First-principles data

formula, space group, system, theory, remark, result
C40 VGe₂, -, -, GGA-PBEsol, -, calculated bandgap energy 0.0 eV
Mn3Fe3Sn2, P-6m2, -, MACE-MPA-0 (machine-learned potential), -, heat of formation 0.1 eV atom⁻¹
ordered PbHf₀.₅Ti₀.₅O₃, "P4/mmm, #123", -, GGA-PBE, -, a-axis lattice constant 4.082 angstrom; unit-cell edge length c 8.077 angstrom; volumetric mass density 9.092 g cm⁻³; average nearest-neighbor distance ⟨dNN⟩ 2.159 angstrom
ordered Mo₀.₅W₀.₅, "Pm3̄m, #221", lattice parameters set to NbW values, GGA-PBE, -, bulk elastic modulus 216 GPa
Fe₃CoPtNi, "P3m1, #156", -, LDA, doubtful, average DOS within approximately ±0.2 eV of the Fermi level 1.041 states/eV per atom; degree of spin polarisation around EF -10.41 %
ordered W₀.₇₅Mo₀.₂₅SSe, "Pmm2, #25", under biaxial strain of -1% in the (010) plane, PBE+D3(BJ), -, longest center-to-vertex distance in the W coordination polyhedron 2.518 angstrom; εzz (z normal to the (010) plane) 0.358 %
Mn6Pt5Co, Pmmm, -, GGA-PBE, -, average DOS within approximately ±0.4 eV of the Fermi level 0.583 states/eV per atom; degree of spin polarisation around EF 2.76 %; largest single-site spin moment (m_max) 3.840 μB
ordered Bi₂S₁.₅Te₁.₅, -, "two-dimensional structure, uniaxially strained in-plane by +3%, normal to a shortest lattice vector", GGA-PBEsol, -, a-axis lattice constant 4.129 angstrom; b-axis lattice constant 7.397 angstrom; average nearest-neighbor distance ⟨dNN⟩ 2.899 angstrom; distance between the outermost atomic planes 7.160 angstrom; shortest bond length from S to its first coordination sphere 2.735 angstrom; longest center-to-vertex distance in the S coordination polyhedron 3.226 angstrom
Au4CuAgSn6, P3m1, "+1.5% uniaxial strain along [0001], other dimensions held", GGA-PBEsol, doubtful, energy difference ΔE with respect to the unstrained lattice 2.443 meV per atom
HfTi₂VO₈, "Cm, #8", -, GGA-PBE, -, heat of formation -3.0 eV atom⁻¹
ordered Sc₀.₂₅In₀.₅Ga₀.₂₅N, "Cm, #8", under biaxial strain of -1.5% in the (001) plane, LDA, doubtful, hole effective mass (harmonic mean over directions) 1.088 m₀
LiScN2F2, P21/c, -, PET-MAD-S 1.6 (machine-learned potential), -, average volume per atom 12 Å^3/atom